DFT results

Cs2CeBr2Cl4 in I4/mmm was studied in r2SCAN+rVV10, where its field gradient Vzz (Cs) equals 0.88 ×10²¹ V/m², its field gradient's asymmetry (Cs) equals 0.00, its quadrupole coupling size (Cs) equals 0.073 MHz, its highest NQR line (Cs) equals 0.016 MHz, its field gradient Vzz (Ce) equals 4.43 ×10²¹ V/m² and its field gradient's asymmetry (Ce) equals 0.00.
Within r2SCAN, hexagonal MnNiGa in P63/mmc is found to have a field gradient Vzz (Mn) of -2.24 ×10²¹ V/m², a field gradient's asymmetry (Mn) of 0.00, a quadrupole coupling size (Mn) of 17.9 MHz, a highest NQR line (Mn) of 5.37 MHz, a field gradient Vzz (Ni) of 3.01 ×10²¹ V/m² and a field gradient's asymmetry (Ni) of 0.00.